Calculated properties

harmonic transition-state theory on r²SCAN+rVV10//rev-vdW-DF2 predicts that the reaction Ru(PhEt)(chd)* → Ru(PhEt)* + chd* on Ru(10-15) precovered with 5.9 NH per nm² (1.69 nm² cell, PhEt: ethylbenzene, chd: 1,3-cyclohexadiene) (remark: the same calculation in rev-vdW-DF2 missed its lab check on clean surfaces' barriers; the layer rearranges into a higher form than its reference, and a lower one may exist; the search may have missed a lower arrangement of the layer; no saddle, as the path falls straight to the products; may be too fast, as any rise to the separated fragments isn't counted) has a decadic logarithm of the reactive sticking coefficient at 300 °C in the absence of blocking by the layer of 0.0.
rev-vdW-DF2 predicts that AlH(CH3)2 adsorbed on Al/Sc-terminated Al3Sc(111) precovered with 2.5 acac per nm² (2.03 nm² cell, acac: acetylacetonate) has a shortest bond between an Al atom of the adsorbate and an Al atom of the surface of 2.84 Å, a minimum adsorbate–surface Al–Sc distance of 2.95 Å, a minimum adsorbate–surface H–Sc distance of 2.00 Å, a d_max(Al-C) within the adsorbate of 2.01 Å and an Al–H bond length in the adsorbate of 1.69 Å.
r²SCAN gives an In atom (bonded to 6 O; to 5 O without the defect; 2.61 Å from the defect) at an O vacancy holding two H (charge +2; as one H on metal and a hydroxyl; the missing O was bonded to 4 In; nearest metals In at 2.1 Å, In at 2.1 Å, In at 2.4 Å, In at 2.6 Å and In at 3.5 Å) in amorphous In2O3 (remark: such values missed their lab check, which had only other elements; a learned potential made the glass) an indium-115 quadrupolar coupling C_Q of -286 MHz and an electric field gradient asymmetry parameter of 0.30.
r²SCAN gives a Ga atom (bonded to 4 O; 3.12 Å from the defect) at an O vacancy with one H 2.1 Å away (charge -1; as H on metal; the missing O was bonded to 3 Ga; the metals nearest to the vacant site are Ga at 1.5 Å, Ga at 1.6 Å, Ga at 2.1 Å, Ga at 3.2 Å and Zn at 3.3 Å) in amorphous Ga-Zn mixed oxide with a molar Ga-to-Zn ratio of 5:1 (remark: such values missed their lab check; a learned potential made the glass; metals trap two of the electrons) a C_Q(⁷¹Ga) of 24.3 MHz and an electric field gradient asymmetry parameter of 0.57.
HSE06 (partly with r²SCAN force constants) + T-matrix and Boltzmann transport predicts that a La-for-Ga substitution (LaGa) in wurtzite GaN (net charge +1, 1 unpaired e⁻, 1E20 defects/cc, temperature 300 K, relaxation-time approx., free-carrier scattering omitted) (remark: the same calculation in r2SCAN missed its lab check on dopants that give free carriers; the defect's scattering is probably a little low; leaves out scattering by the defect's spin or reorientation; rough, as its electronic state depends on the k-points) has a vibrational frequency below which modes carry 50% of the phonon heat flux of 3.6 THz and a phonon MFP at 50% thermal conductivity accumulation of 120 nm.
r²SCAN on r²SCAN+rVV10 geometries predicts that a C atom (in a molecule with no bond to the surface; bonded to H, C and 2 Co) of intact adsorbed dicobalt hexacarbonyl tert-butylacetylene on hydroxylated α-Al2O3(0001) surface with 15.3 bridging OH groups per nm² (surface concentration Γ = 0.73 nm⁻²) has a Bader atomic charge q(C) in the electronic ground state of -0.46 e, a final-state Bader charge of C, including the core-hole charge of -1.28 e and a core-hole-induced increase in the adsorbate's Bader electron count (overestimates CT) of 0.07.
r²SCAN gives an O atom (bonded to 2 Ga and 1 Zn; to 2 Ga and 2 Zn without the defect; 3.46 Å from the defect) at interstitial H (charge +1; as a hydroxyl; nearest metals Ga at 2.4 Å, Zn at 2.4 Å, Ga at 2.7 Å, Ga at 2.7 Å and Zn at 2.9 Å) in amorphous Ga-Zn mixed oxide with a molar Ga-to-Zn ratio of 1:1 (remark: not checked against measurements; a learned potential made the glass; includes a lasting rearrangement of the glass; without the cell's charged background, about 0.2 eV higher per unit of positive charge; with the core hole its sign may differ) an O 1s binding energy shift in the initial-state approximation, relative to the O mean in the pristine film of -0.01 eV and an O 1s BE shift (initial state only, same atom, defective minus pristine) of 0.37 eV.
optB88-vdW//rev-vdW-DF2 gives the reaction Al(N(CH3)2)* → Al* + N(CH3)2* on Al/Rh-terminated RhAl(110) precovered with 15.8 Al per nm² (simulation cell of 1.01 nm² in the surface plane) (remark: the same calculation in rev-vdW-DF2 missed its lab check on clean surfaces' barriers; the surface itself rearranges) an energy barrier for the surface reaction from the adsorbed initial state of 0.45 eV, a reverse activation barrier from the separately adsorbed products of 0.15 eV and a coverage-induced shift of the transition-state energy from its clean-surface value, both relative to the gas phase of 0.19 eV.
r²SCAN gives interstitial Fe (Fe_i) diffusion in W2N (I41/amd) (remark: not checked against measurements; the host's order may not be its lowest; the ideal crystal is unstable in this method; a lower, disordered structure isn't counted) a migration energy for three-dimensional diffusion of 1.48 eV and a solution energy at the highest saddle point, relative to bulk Fe of 6.11 eV.
PW6B95-D3(BJ)//ωB97X-D3(BJ) gives the gas-phase ligand-exchange reaction WCl5 + Ga(CH3)3 → W(CH3)Cl4 + Ga(CH3)2Cl (remark: not checked against measurements; strong spin-orbit coupling is left out) a ΔrH(298 K) of -57.2 kJ/mol.
r²SCAN gives a Si dangling bond (Si_3≡Si•) with added O near the HfO2/Si(001) interface (0.7 Å deep in Si, interface 2, bottom Si(001)/HfO2 interface) (remark: one site in one model; the site was built around H, so may be tight; a lower structure may be missing; the passivant also bonds to other atoms; not checked against measurements) a binding energy Eb referenced to an isolated O atom, positive for a bound state, with the defect charge unchanged at -1 of 7.62 eV, an O binding energy with respect to the isolated atom, Fermi energy at the valence-band edge of Si (positive if binding is favourable) of 7.62 eV, an energy gained on binding a free oxygen atom when the Fermi level lies at silicon mid-gap of 7.62 eV and a binding energy Eb with respect to a free O atom (EF at the Si CBM, Eb > 0 if bound) of 7.62 eV.
rev-vdW-DF2 gives NH2 adsorbed on the Mo(321) surface precovered with 6.3 × 10^14 I atoms/cm² (simulation cell of 1.11 nm² in the surface plane) (remark: this method missed its lab check on clean surfaces) a ΔE_form (ref. NH3(g) and H2(g)) of -1.10 eV and an E_ads − E_ads(clean surface), positive if weaker of 0.63 eV.
HSE06-D3(BJ)//r²SCAN+rVV10 with a ωB97M-V cluster correction predicts that the etch step (*O)SiF3 + HCl(g) + NH3(g) → *OH + NH3(g) + SiClF3(g) (HCl breaking the last Si-O back bond, with NH3 as the proton's relay; once the site has reacted with 1 HF) on hydroxylated (0001) surface of α-quartz SiO2 with 9.7 geminal Si-OH groups per nm² (periodic slab with a lateral area of 1.44 nm²) (remark: not checked against measurements; a proton is already shared or passed in the adsorbed state) has a co-adsorption energy of the two reactant molecules (negative if bound) of -1.31 eV.
r²SCAN+rVV10 predicts that HfS2 (P-3m1) (1T polytype, uniaxial tension along [10-10], all other stress components relaxed) (remark: on a k-mesh that may miss the band edges; past the first instability in r2SCAN+rVV10) has a calculated E_gap (tensile strain = 15%) of 1.15 eV, a calculated E_gap (tensile strain = 17.5%) of 1.04 eV, a calculated E_gap (tensile strain = 20%) of 0.96 eV, a calculated E_gap (tensile strain = 22.5%) of 0.90 eV, a calculated E_gap (tensile strain = 25%) of 0.87 eV and a calculated E_gap (tensile strain = 27.5%) of 0.86 eV.
HSE06 on r²SCAN geometries predicts that beryllium interstitial at the Ga-core 90-degree Shockley partial in GaAs (F-43m) (Burgers vector 1/6⟨112⟩, line along ⟨110⟩, glide plane (111), core structure: glide set, with the double-period reconstruction, one defect per 16.0 Å of line) (remark: the same calculation in r2SCAN missed its lab check in Si; includes the potential of a charged line, which depends on the cell) has a defect–dislocation binding energy at EF = EV + 0.45 eV, positive for attraction of 1.46 eV and a defect–dislocation binding energy at EF = EV + 1.19 eV, positive for attraction of 1.21 eV.
RPBE ΔSCF on r²SCAN+rVV10 geometries gives a surface W atom (bonded to 10 W, and to Nb and Cl of the adsorbate; level with the adsorbate-free surface's top heavy atom; one of 4 alike) beside reacted NbCl5 (split into Cl2Nb (on W) and 3 × Cl (on W)) on bare W(110) (coverage 0.88 per nm²) (remark: its lab check passed, but had no case like this; other products may be lower) a binding energy of the W 4f7/2 photoemission line (zero at the Fermi level, calibrated using one measured line) of 31.20 eV and an EB(W 4f7/2) − EB(substrate W 4f7/2) of -0.19 eV.
r²SCAN on HSE06 geometries predicts that the C–C complex (CN–CN) in cubic BN (charge -1, spin 1/2, about C2v symmetry, nucleus: B with 3 N at 1.56 to 1.59 Å and 1 C at 1.61 Å, 1.61 Å from the atom with the most spin, mean of 2 alike) has a nuclear quadrupole coupling constant of ¹¹B of -0.94 MHz and a Voronoi spin population of the atom of 0.066 electrons.
ωB97M-V/SMD//B3LYP-D4 with 12 explicit outer waters predicts that the monoanion [Co(C2O4)2(H2O)2]⁻ in water solution (octahedral, singlet, ligand bound by 4 carboxyl O; ligand, in any protonation state: oxalate) has a combined IAO charge of all outer-sphere H2O molecules of 0.07 e.
HSE06-D3(BJ)//r²SCAN+rVV10 predicts that the etch step (*O)2(*SiCl)SiCl + Cl(g) → (*O)(*SiCl)SiCl2 + *O• (Cl• breaking the Si-O back bond, from the Si side; O inserted in two of its back bonds) on mono-Cl-terminated Si(100)-(2×1) (one Cl bonded to each dimer atom) (lateral cell area of 1.18 nm²) (remark: not checked against measurements; without the halogen atom's spin-orbit coupling) has a pre-reaction adsorption energy, negative for a bound state of -0.21 eV.
LAK with a full core hole on r²SCAN geometries gives an O atom (neighbours In at 2.16 Å (which has 5 O), In at 2.21 Å (5 O), In at 2.32 Å (5 O), Zn at 2.48 Å (5 O); 1.65 Å from the defect) at an O vacancy (charge +2; the missing O was bonded to 3 In and 1 Zn; nearest metals In at 2.0 Å, Zn at 2.3 Å, In at 2.4 Å, In at 2.7 Å and In at 3.5 Å) in amorphous In-Zn oxide (In:Zn = 1:3) (remark: such values missed their lab check; a learned potential made the glass; includes a lasting rearrangement of the glass) a defect-induced shift of the same atom's O K-edge onset of -0.56 eV and an O K-edge NEXAFS centroid shift referenced to the same atom without the defect of -1.01 eV.
r²SCAN gives Al on Zr's site next to Ca on Zr's site in monoclinic ZrO2 (P21/c) (charge -3) a net atomic charge from Bader analysis for one O atom 0.9 Å from the center of the defect of -1.44 e, a net atomic charge from Bader analysis for one O atom 2.2 Å from the center of the defect of -1.38 e, a net atomic charge from Bader analysis for one O atom 2.4 Å from the center of the defect of -1.40 e, a net atomic charge from Bader analysis for one O atom 2.5 Å from the center of the defect of -1.35 e, a net atomic charge from Bader analysis for one Zr atom 2.8 Å from the center of the defect of 2.63 e and a net atomic charge from Bader analysis for one Zr atom 3.0 Å from the center of the defect of 2.65 e.
r²SCAN+rVV10 predicts that a bilayer of GaSe-type Ga2SSe (Se-Ga-Ga-S from the bottom) on GaSe sliding from AbbA BaaB to AbbA CbbC stacking (stacking listed bottom to top, anions in uppercase, layers strained to a common in-plane lattice constant) (remark: not checked against measurements) has an interlayer binding energy (in AbbA BaaB stacking) of 15.04 meV/Å², a ΔE_slide out of AbbA BaaB stacking of 14.42 meV per unit cell, a sliding barrier per area (out of AbbA BaaB stacking) of 1.212 meV/Å² and an energy barrier for layer sliding from AbbA CbbC stacking of 10.74 meV per unit cell.
LDA on PBEsol geometries predicts that randomly placed interstitial O atoms in VSi2 (P6222) (5.8 per 100 lattice sites, begun with parallel moments) (remark: the interstitials may not be on their most stable site; not fully relaxed) has a g(EF), electronic density of states per atom at the Fermi level of 0.52 states/(eV atom).
r²SCAN on HSE06 geometries predicts that the W–vacancy complex (WHf–VO) in ordered Hf0.5Zr0.5O2 (Pc) (polar orthorhombic phase, Hf and Zr in alternate (001) planes, charge +1, spin 1/2, on the O site with 2 Hf and 2 Zr at a mean 2.19 Å, about C1 symmetry, nucleus: O with 1 W at 1.94 Å, 1 Hf at 2.19 Å and 1 Zr at 2.21 Å, 1.94 Å from the atom with the most spin) (remark: in a test radical the isotropic part was over 25% off the all-electron value) has a ¹⁷O isotropic hyperfine coupling constant of -4.98 MHz and an anisotropic part b of the ¹⁷O hyperfine interaction (A∥ = a_iso + 2b) of -6.93 MHz.
r²SCAN+rVV10 on rev-vdW-DF2 geometries predicts that an ordered monolayer of the thiol C12H10S (R-SH → RS* + H*, R = biphenyl-4-yl, H* on a surface anion) on uncoated rutile-phase TiO2(110) (remark: not checked against measurements; sensitive to the slab's thickness; a small difference, which magnifies errors; at one density or more, not every molecule is bonded to the surface; at one density or more, protons moved, so the layer isn't quite the equation's product) has a ΔE_rxn per additional molecule for a coverage change from 3.49 to 5.23 nm⁻² (exothermic if negative) of -0.6 eV.
rev-vdW-DF2 gives solid Rh(C8H13O3)3 (C8H13O3 has SMILES CC([O-])=CC(=O)OC(C)(C)C) (molecular crystal, sp. gr. P21/c, Z(primitive) = 4, assumed isotypic with the Fe analogue) (remark: this method missed its lab check on differences between like compounds; this functional's sublimation energies depend on the pseudopotentials) a sublimation energy at 0 K without ZPE of 160.4 kJ/mol, an estimated sublimation enthalpy ΔH_sub at 298 K (static ΔE_sub − 2RT) of 155.4 kJ/mol, a crystal dissociation energy into unrelaxed monomers of 173.2 kJ/mol and a conformational energy change from the in-crystal to the relaxed gas-phase geometry of -12.8 kJ/mol.
RPBE gives an isolated W adatom on Ta(110) with 25% Cu in the top layer (remark: not checked against measurements; the added element's arrangement is assumed) an adatom migration barrier for hopping in the most favorable direction of 1.268 eV and an Ea (exchange mechanism, adatom with surface atom) of 0.497 eV.
HSE06 on r²SCAN geometries predicts that an O atom (bonded to 3 In and 1 Ga; to 2 In and 1 Ga without the defect; 2.53 Å from the defect) at interstitial H (charge -1; as H on metal; nearest metals Ga at 1.7 Å, In at 1.9 Å, In at 2.9 Å, In at 3.2 Å and Ga at 3.6 Å) in amorphous In-Ga mixed oxide with a molar In-to-Ga ratio of 2:1 (remark: such values missed their lab check; a learned potential made the glass; usually not the lowest form at this charge) has a NQCC C_Q for ¹⁷O of 3.57 MHz.
DD-PBE0 on HSE06 geometries gives the Ti–O complex (Ti_Hf–O_i) in HfO2 (Pca21) (charge -1, spin 1/2, about C1 symmetry, nucleus: O with 3 Hf at 2.06 to 2.15 Å, 2.44 Å from the atom with the most spin) (remark: this charge is never the stable one; the electron may be partly the host's own) a ¹⁷O isotropic hyperfine coupling constant of -7.26 MHz, an anisotropic part b of the ¹⁷O hyperfine interaction (A∥ = a_iso + 2b) of -6.54 MHz, a ¹⁷O quadrupole coupling constant of 1.95 MHz and a Voronoi spin population of the atom of 0.036 electrons.
r²SCAN predicts that Si-site-doped SiGe (F-43m) with 3.7×10²⁰ Zn atoms per cm³ (1.56% of that sublattice) (long-range-ordered alloy, regularly spaced neutral dopants, constrained to the pristine r2SCAN cell, no SO coupling) (remark: not checked against measurements) has an Ev(doped) − Ev(undoped) for the lowest sublevel of the split edge of -0.362 eV, a SW of the lowest VBM sublevel of 22 %, a doping shift ΔEv of the second-lowest-energy component of the split VB edge of 0.188 eV and a spectral weight of the second-lowest sublevel of the split valence band edge of 77 %.
r²SCAN on HSE06 geometries gives Ca on Y's site next to N on O's site in cubic Y2O3 (Ia-3) (charge +2, spin 1, on the Y site with 6 O at a mean 2.28 Å, about C1 symmetry, nucleus: O with 1 N at 1.26 Å, 1 Ca at 2.39 Å and 2 Y at 2.62 to 2.63 Å, 1.26 Å from the atom with the most spin) (remark: in a test radical the isotropic part was over 25% off the all-electron value) a ¹⁷O isotropic hyperfine coupling constant of -36.8 MHz and an anisotropic part b of the ¹⁷O hyperfine interaction (A∥ = a_iso + 2b) of 24.3 MHz.
DD-r²SCAN predicts that N on O's site next to Sn on In's site in InGaZnO4 (P2/m) (with its cations ordered, on the In site with 6 O neighbours at a mean 2.19 Å and the O site with 1 Ga + 3 In neighbours at a mean 2.15 Å, net spin 1 μB at charge +3 and 2 μB at charge +2, in a metastable form at charge +2) (remark: it has rearranged away from the named sites; one charge is never the lowest (negative U); the pair isn't bound at some charges) has a triple donor level (2+/3+) above Ev of 3.31 eV and a triple donor level (2+/3+) below Ec of 0.77 eV.